DFT results

- Ti4TaAl5 intermetallic in No. 10, (110) slab, 7.7 Å film: HSE06 work function 3.82 eV
- La3Au3Al4Ga2 intermetallic in No. 8: PET-OMat-S (machine-learned potential) bulk modulus 69 GPa
- Sr2P2O7 in No. 12, (110) slab, 11.4 Å film: r2SCAN calculated smallest direct gap 5.111 eV
- Sr2CuS3 (strontium copper sulfide) in No. 71: PBEsol density of states within about 0.4 eV of the Fermi level 0.129 states/eV per atom
- CaMg5La4 in P4/mmm, (110) surface, 11.1 Å film: PBEsol (remark: doubtful) density of states within about 0.2 eV of the Fermi level 1.031 states/eV per atom
- Fe2Co2Al in R-3m, (0001) surface, 8.3 Å film: PBEsol surface energy 2.79 J/m²
- Zr4SnSe5Te5 in No. 156: rVV10 density of states within about 0.4 eV of the Fermi level 0.335 states/eV per atom
- Ag3PO3 in R3c: WC hole mass (harmonic mean over directions) 0.621 m_e
- RuCo2Ni2 intermetallic in No. 12, (100) slab, 7.2 Å film: r2SCAN density of states within about 0.2 eV of the Fermi level 1.127 states/eV per atom, spin polarisation near the Fermi level -55.12 %, largest spin moment on one atom 1.939 μB
- Ga3Al19In2Sb24 in P31m, close pair: MS-B86bl (remark: doubtful: it includes the strain energy of another functional's geometry) interaction energy of the pair (negative for attraction) 0.069 eV
- reidite (ZrSiO4) in No. 88, Sb at the Si position, 1 in 8: HSE06 calculated widest gap near the Fermi level 3.105 eV, calculated gap between filled and empty levels 1.198 eV, net spin moment of the cell 1 μB [expt.: undoped ZrSiO4 (body-centred tetragonal, I41/amd): band gap = 6.5 eV (approximate experimental value)]
- Y2Hf2N3 (yttrium hafnium nitride) in No. 12, (001) slab, 10.9 Å film: SevenNet-0 (machine-learned potential) surface energy 0.93 J/m²
- SrAg3Ga4 intermetallic in No. 123: r2SCAN density of states within about 0.4 eV of the Fermi level 0.378 states/eV per atom
- Fe3Ir intermetallic in No. 225, Al at the Fe position (next to 8 Fe), 1 in 24: r2SCAN+rVV10 substitution energy -0.42 eV
- MgNi2Si2 (magnesium nickel silicide) in No. 139: r2SCAN energy of formation -0.40 eV per atom
- Mn2ZnGa intermetallic in No. 225: PBEsol lattice constant a 5.839 Å
- NbMnCoGa intermetallic in No. 216, neutral Ga-site vacancy, 32-atom cell: PBEsol spin polarisation near the Fermi level -9.07 %
- HfPtSi (hafnium platinum silicide) in No. 62, Sb at the Si position, 1 in 8: r2SCAN substitution energy 1.94 eV
- ordered Ba0.5Sr1.5Cu in No. 12, (110) slab, 12.5 Å film: vdW-DF2 work function 2.92 eV
- TiPt6Ga intermetallic in No. 123, neutral Ga-on-Pt antisite (next to 2 Ga, 8 Pt and 2 Ti), 32-atom cell, from the pure elements: MACE-MPA-0 (machine-learned potential) defect formation energy -0.02 eV
- AgAl3 in P4/nmm, (100) surface, 5.7 Å film: TM (remark: doubtful: it includes the strain energy of another functional's geometry) surface energy 1.14 J/m²
- RhSn4 intermetallic in No. 68: MS-PBEl calculated band gap 0.00 eV
- NaBaHfNbO6 in No. 216, W at the Nb position, 1 in 4: PBEsol (remark: doubtful) largest spin moment on one atom 0.066 μB
- Pb2CdSeTe2 in No. 12, neutral Pb-site vacancy (next to 1 Se and 5 Te), 36-atom cell, from the pure elements: r2SCAN+rVV10 (remark: doubtful) defect formation energy 2.02 eV